DFT results

ScGa2PO7 in #8
functional: DFT (LDA)
remark: doubtful: the cell and its end members may not have kept one structure
enthalpy of mixing ΔH_mix from the R3m end members Ga3PO7 and Sc3PO7: -0.934 meV atom⁻¹